| formula | space group | case | theory | remark | result | measured |
|---|---|---|---|---|---|---|
| orthorhombic ZrO₂ | No. 29 | - | PBEsol | - | relative energy (fluorite-type polymorph taken as zero) -30.34 meV per atom | - |
| rosiaite (PbSb₂O₆) | - | - | r²SCAN | without LO-TO splitting | highest phonon wavenumber at q = 0 (without LO–TO splitting) 659 cm-1 | - |
| hexagonal AlB₂ | No. 191 | - | SevenNet-0 (machine-learned potential) | - | enthalpy of formation -0.07 eV/atom | formation enthalpy -67 kJ/mol (hexagonal) |
| tetragonal SnGeSi₆ | No. 111 | at 2 GPa | LDA | - | frequency of the lowest Γ-point optical mode (negative values denote imaginary frequencies) 71.43 cm-1 | - |